First-principles data

We ran r2SCAN on an O atom (bonded to 1 Ga and 3 Zn; 3.35 Å from the defect) at an O vacancy (charge +2; the missing O was bonded to 3 In and 1 Zn; nearest metals In at 2.2 Å, In at 2.4 Å, Zn at 2.5 Å, In at 2.5 Å and Zn at 3.1 Å) in amorphous form of InGaZnO4 (remark: such values missed their lab check; a learned potential made the glass) and found that its C_Q(¹⁷O) is -2.47 MHz and its quadrupolar asymmetry is 0.35.